Simulation summary

DFT (r2SCAN) gives Ta₃Nb₄ [No. 139] (remark: without LO-TO splitting) a top optical phonon of 202 cm⁻¹.

DFT (r2SCAN) gives Co5Al [Cmmm] a net moment of 1.37 μB per atom.

DFT (PBEsol) predicts that TlSe-type In₀.₅Ga₀.₅Te (at 4 gigapascals) has a volume of 25.4 Å³ per atom.

PBEsol0 gives ordered Ba₀.₅Sr₀.₅SbO₂Cl [No. 38] a theoretical band gap of 4.69 eV.

HISS predicts that Mg₃Hf₅ZrN₃ [No. 8] (remark: doubtful) has an energy of mixing from MgZr2N and MgHf2N in the C2/m structure of -1.376 meV/atom.

DFT (PBEsol) predicts that RhCuTe₄ [No. 10] (+1.6% axial strain in the [100] direction) has a density of states within about 0.2 eV of the Fermi level of 0.448 states/eV per atom, an energy relative to the unstrained cell of 1.161 meV/atom and a uniaxial stress, positive in tension of 0.907 GPa.

hybrid DFT (HSE06) predicts that RbNaCdTe₂ [No. 119] has a theoretical band gap of 1.85 eV.

PET-OMat-S (machine-learned potential) predicts that BaCa₂S₃ [No. 71] has a lowest optical phonon at the zone centre (negative if imaginary) of 85.82 cm⁻¹.

PBEsol+D3 gives Ca2CdZn3Te6 [P3m1] a hole mass (harmonic mean over directions) of 0.299 m_e.

DFT (r2SCAN) gives AlLa2Y [I-4m2] a volume of 29.7 Å³ per atom.

DFT (PBEsol) predicts that ordered BeTe₀.₇₅Se₀.₂₅ [No. 38] has a highest zone-centre vibration of the computed cell of 527.3 cm⁻¹ and an energy of mixing from BeSe and BeTe in the P42/mnm structure of 24.05 meV/atom.

DFT (PBEsol) predicts that Sr₂GeSe₄ [No. 11] (using the Sr₂GeS₄ cell parameters) has a lowest optical phonon at the zone centre (negative if imaginary) of -29.28 cm⁻¹.

DFT (r2SCAN) gives BaAgZn₂ [No. 160] a resistivity at 300 K of 33.2 μΩ cm.

DFT (PBEsol) predicts that Rb₂AuCl [No. 63] (remark: without LO-TO splitting) has a top optical phonon of 148 cm⁻¹.

B3PW91 predicts that BaVPO₆ [No. 149] (using the BaVAsO₆ cell parameters) has a theoretical band gap of 2.99 eV.

HSEsol predicts that Fe₂Ni₃Au [No. 123] (using the Fe₂Ni₃Cu cell parameters) has a theoretical band gap of 0.00 eV.